Calculated properties

HSE06 predicts that substitutional W (W(Ge)) in germanium (at the measured lattice, charge 0, spin 1, about Td symmetry, nucleus: Ge with 4 Ge at 2.45 Å, 4.03 Å from the atom with the most spin, mean of 12 alike) (remark: the isotropic part lacks core polarization) has an a_iso(⁷³Ge) of -7.35 MHz and a ⁷³Ge axial hyperfine parameter b (defined by A∥ = a + 2b) of -0.38 MHz.
r2SCAN ΔSCF predicts that a Sc-for-Ga substitution (Sc(Ga)) in gallium antimonide (charge 0, atom: Sb with 3 Ga at 2.64 to 2.65 Å and 1 Sc at 2.81 Å, 2.8 Å from the defect) (remark: such values missed their lab check, which had only other elements; one k-point can split like atoms by about 0.3 eV) has a Sb 3d core-level binding energy shift from the defect-free crystal of -0.29 eV, an initial-state Sb 3d binding-energy shift with respect to the pristine crystal of -0.35 eV and a final-state relaxation contribution to the Sb 3d BE shift from the perfect-lattice value of 0.06 eV.
PBEsol ΔSCF on r2SCAN+rVV10 geometries predicts that a surface Zn atom (bonded to 3 O, and to Cl of the adsorbate; 0.1 Å below the adsorbate-free surface's top heavy atom; one of 2 alike) beside intact adsorbed HfCl4 on clean wurtzite ZnO(10-10) (at a coverage of 0.75/nm²) (remark: its lab check passed, but had no case like this; its calibration, in a metal, may not carry over) has a Zn 2p3/2 binding energy (referenced to the vacuum level of the adsorbate-free surface, calibrated to one measured line) of 1026.98 eV.
r2SCAN on r2SCAN+rVV10 geometries predicts that a free-standing ZrO2 slab (parent phase: tetragonal P42/nmc, orientation: (101), cation layers: 6) (indexed on a 3.6 × 3.6 × 5.2 Å cell, bare, doped with 1 N for O and 1 F for O per 45 Å² cell, dopants in the middle layers) (remark: not checked against measurements) has a N dopant solution energy vs. HF and NH3 taken in and H2O expelled of 1.850 eV per N and a magnitude of the dopant-induced change in the vacuum potential step across the slab of 0.19 eV.
PBEsol on HSE06 geometries predicts that the Be–Si complex (Be(B)–Si(B)) in h-boron nitride (at the measured lattice, charge +1, spin 1/2, about C1 symmetry, nucleus: Si with 4 N at 1.63 to 1.99 Å, part of the defect, 4.06 Å from the atom with the most spin) (remark: the isotropic part lacks core polarization) has a ²⁹Si Fermi contact term of 2.46 MHz and a silicon-29 dipolar hyperfine coupling constant (A∥ − A_iso)/2 of -0.13 MHz.
r2SCAN on r2SCAN+rVV10 geometries gives a C atom (in C2H6Al; bonded to 3 H and Al, and to Ti of the surface) of reacted AlHMe2 (split into C2H6Al (on Si and Ti) and H (on Si and Ti)) on bare C54-TiSi2(001) (coverage 0.64 per nm²) (remark: the thin slab distorts; the surface is metastable, as it has a lower form; other products may be lower) a ground-state q_Bader(C) of -0.70 e, a C Bader charge (core-hole state, incl. hole charge) of -1.37 e and an adsorbate Bader electron gain in the core-hole state (overstates charge transfer) of 0.43.
binary-encounter-Bethe (BEB) theory on G0W0 levels//ωB97X-D3(BJ) gives gaseous SnMe2Cl2 (name: dichlorodimethyltin) (remark: not checked against measurements) a total electron impact ionisation cross-section at 12 eV of 0.328 Å², a total electron impact ionisation cross-section at 15 eV of 2.40 Å², a total electron impact ionisation cross-section at 20 eV of 6.69 Å², a total electron impact ionisation cross-section at 30 eV of 12.3 Å², a total electron impact ionisation cross-section at 50 eV of 16.5 Å² and a total electron impact ionisation cross-section at 70 eV of 17.0 Å².
HISS predicts that a Hg-for-In substitution (Hg(In)) in bixbyite indium oxide (In site with O coordination number 6 and average bond distance 2.19 Å, supercell moment 0 μB for charge +1, 1 μB for charge 0) (remark: a lower electronic state was found; such barriers missed their lab check, and real ones can be far lower) has a classical barrier to electron trapping by the defect in charge state +1, from configuration-coordinate curves of 0.21 eV and an activation barrier for capture of an electron at charge +1, Marcus model of 0.32 eV.
HSE06 on r2SCAN+rVV10 geometries predicts that Be-Zr co-doped h-BN-like AlN (8.33% Be, 8.33% Zr of cation sites), constrained to be planar (unstressed, disorder represented by a single Al40Be4Zr4N48 quasirandom cell) (remark: this method missed its lab check) has a calculated bandgap energy (counting any defect levels) of 3.0 eV.
HSE06 gives B on C's site next to O on C's site in C (Fd-3m) (in its lowest form at each charge) a lowest eigenvalue of the elastic dipole tensor in charge state 0 (positive for lattice expansion) of 2.7 eV, a median of the three elastic dipole tensor eigenvalues for the defect with charge 0 (positive when the crystal tends to expand) of 3.5 eV and a P_1 in the 0 charge state (elastic dipole principal values ordered P_1 ≥ P_2 ≥ P_3, positive for dilatation of the crystal) of 26.8 eV.
PBEsol on r2SCAN+rVV10 geometries predicts that a (100)-oriented TiO2/HfO2 superlattice in the rutile structure (7 + 1 cation layers per period, relaxed at zero stress, P2/m, referred to the ideal rutile unit cell axes) (remark: this method missed its lab check; the rutile cell can't hold a distortion that may lower it) has a high-frequency dielectric constant along a of 7.04, an ε_∞ along b of 7.11 and an ε_∞ along c of 8.33.
r2SCAN gives cadmium telluride (F-43m, cubic) (biaxial tension, ε_xx = ε_yy, σ_zz = 0, z ⊥ (110)) a through-thickness strain at 0.8% equibiaxial strain of -0.7 %, a through-thickness strain at 2% equibiaxial strain of -1.7 %, a through-thickness strain at 4% equibiaxial strain of -3.2 %, a through-thickness strain at 6% equibiaxial strain of -4.4 %, a through-thickness strain at 8% equibiaxial strain of -5.4 % and a through-thickness strain at 10% equibiaxial strain of -6.2 %.
PBEsol predicts that the band of the bend of OH bonded to two Hf (the 2nd highest in wavenumber of 4 such; one mode per cell) at the reacting site after the step O-H* + MoO2Cl2 → O-MoO2Cl* + HCl on amorphous HfO2 with 6.7 OH per nm² (1.2 nm² cell) (remark: not checked against measurements; one small patch, and a learned potential made the glass; the product may have lower forms; rough, from few k-points) has an in-plane IR intensity per cell (x + y) of 120 km/mol.
LC-ωPBE-D3(BJ)/SMD//B3LYP-D4 with no outer waters gives the aqueous half-reaction [WOCl(OH)3(H2O)]⁻ + H⁺ + e⁻ → [WCl(OH)4(H2O)]⁻ (remark: the same calculation in ωB97M-V/SMD missed its lab check; the method's mean absolute error on like measurements is 0.44 V) a standard reduction potential vs. SHE of -0.79 V.
HSE06 gives an interstitial O defect in the near-interface region of an amorphous Al2O3/bixbyite In2O3(001) stack (7.5 Å into the bixbyite In2O3 from interface 1, bonded to 1 In + 2 O at charge +2, bonded to 4 In at charge -2) (remark: one site in one model; the defect moves or rebonds away from this site; its depth differs with its charge; this method missed its lab check; includes rebonding) a mass-weighted atomic displacement on charge capture or emission, ΔQ (0/-2) of 17.6 amu^½ Å.
r2SCAN+rVV10 predicts that tetragonal (P42/nmc) Hf0.25Zr0.75O2 with Mg on 6.25% of the cation sites and compensating vacancies on 3.12% of the O sites (stress-free, one quasi-random Zr23Hf7Mg2O62 cell) (remark: this method missed its lab check) has a direction-averaged clamped-strain static permittivity of 39.1, a smallest principal value of ε_r^S (static) of 20.5, an intermediate principal low-frequency dielectric constant at constant strain, ionic plus electronic of 38.9 and a largest principal static ε_r at constant strain of 58.0.
RPBE on r2SCAN geometries gives one impact of a neutral 25 eV Ar atom on bare Si(100), with buckled dimers (p(2×2)) (incident at 75° from the normal, on a line that passes 0.90 Å from Si at the top and 1.96 Å from Si 0.7 Å below the top, slab at 0 K, at the moment of the greatest force on the projectile) (remark: not checked against measurements; one trajectory, not a mean) a PE vs. resting slab + distant projectile of 4.91 eV.
harmonic transition-state theory on optB88-vdW//rev-vdW-DF2 predicts that CHCHCCHC* dissociation to CHCHCCC* + H* on the CoSi2(110) surface exposing both Co and Si (remark: the same calculation in rev-vdW-DF2 missed its lab check on barriers) has a log10 k_f(200 °C) in s⁻¹ of 2.4, a log10 k_f(300 °C) in s⁻¹ of 4.3, a log10 k_f(400 °C) in s⁻¹ of 5.6 and a log10(k_rev/s⁻¹) at 300 °C, per site at unit coverages of 7.8.
HSE06+rVV10 on r2SCAN+rVV10 geometries predicts that one Zr atom on free-standing monolayer 1H-MoSe2 with one Se vacancy in the upper face (remark: the same calculation in r2SCAN+rVV10 missed its lab check; the highest hop lies on one face, not in the crossing) has an E_TS − E_free atom for penetration through the sheet of -2.92 eV and a transition-state energy for passing through the sheet, relative to an adatom on the pristine sheet of -0.35 eV.
r2SCAN gives a free-standing (101) nanofilm (thickness 1.32 nm) of diplatinum silicide (I4/mmm, tetragonal) (12-atomic-layer slab, Pt-terminated on both sides, unrelaxed spacing of 0.82 Å to the subsurface Si layer, T = 300 K, transport along [010], projected onto atomic spheres) a proportion of the total ballistic conductance G_bal in atomic plane 1 from the top (a plane of platinum) of 12.7 %, a proportion of the total ballistic conductance G_bal in atomic plane 2 from the top (a plane of silicon) of 2.1 %, a proportion of the total ballistic conductance G_bal in atomic plane 3 from the top (a plane of platinum) of 11.2 %, a proportion of the total ballistic conductance G_bal in atomic plane 4 from the top (a plane of platinum) of 10.7 %, a proportion of the total ballistic conductance G_bal in atomic plane 5 from the top (a plane of silicon) of 2.1 % and a proportion of the total ballistic conductance G_bal in atomic plane 6 from the top (a plane of platinum) of 11.1 %.
HSE06 on r2SCAN geometries gives an H atom (neighbours Zn at 1.62 Å (which has 3 O), Zn at 1.72 Å (3 O); nearest O at 2.60 and 2.77 Å) at an O vacancy holding one H (charge +1; as H on metal; the missing O was bonded to 2 In and 2 Zn; nearest metals Zn at 1.8 Å, Zn at 2.0 Å, In at 2.1 Å, In at 3.0 Å and In at 3.7 Å) in amorphous In-Zn oxide (In:Zn = 2:1) (remark: such values missed their lab check, which had only other elements; a learned potential made the glass; includes a lasting rearrangement of the glass) a ²H QCC (C_Q) of 0.055 MHz and an asymmetry parameter η of the electric field gradient tensor of 0.59.
harmonic transition-state theory on r2SCAN+rVV10//rev-vdW-DF2 predicts that the decomposition of HCOOH* to CHOH* + O* over Rh(211) in the presence of coadsorbed cyclopentadienyl (Cp) at 1.7 nm⁻² (supercell area of 1.78 nm²) (remark: the same calculation in rev-vdW-DF2 missed its lab check on clean surfaces' barriers; the barrier may be too high, as the path starts above the reactants' lowest state; the search may have missed a lower arrangement of the layer; any barrier to entering the layer is left out; the slab's lower magnetic state isn't used) has a log₁₀ of the reaction probability per gas-surface collision at 300 °C, without blocking by the layer of -3.4.
r2SCAN gives tetragonal (P42/nmc) Hf0.5Zr0.5O2 with Ga on 3.12% of the cation sites, Sc on 3.12% of the cation sites and compensating vacancies on 1.56% of the O sites (stress-free, one quasi-random Hf15Zr15GaScO63 cell) (remark: not checked against measurements; the tetragonal cell is distorted, and is tetragonal only on average) a mean electronic dielectric constant of 4.84.
PBE0-D3(BJ)/SMD//B3LYP-D4 gives the Si-N bond-breaking reaction in wet etching of silicon nitride by aqueous F⁻ (cluster model SiF3-NHSiH3) (2 added explicit waters, c(etchant) = 1 mol/L, along the associative path) (remark: this method missed its lab check) a Gibbs free energy of the reactant complex relative to the separated reactants at 25 °C of 12.8 kJ mol⁻¹, a ΔG of TS1 for Si-F bond formation at 25 °C with respect to the separate reactants of 17.8 kJ mol⁻¹, a Gibbs free energy of the first intermediate (adduct) relative to the separated reactants at 25 °C of -42.0 kJ mol⁻¹, a relative free energy at 25 °C of the adduct formed as the second intermediate, with the sum of the isolated reactants set to zero of -2.3 kJ mol⁻¹, a free energy of the third transition state (2 hydrogen transfers) relative to the isolated reactants at 25 °C of 2.9 kJ mol⁻¹ and a Gibbs energy of the third reaction intermediate (adduct) minus the summed Gibbs energies of the individual reactants at 25 °C of -56.7 kJ mol⁻¹.